Q: What does r2SCAN+rVV10 give for rhombohedral LaIn3Te4 (R-3m, No. 166)?
A: The ρλ along the worst axis is 315 ×10⁻¹⁶ Ω m².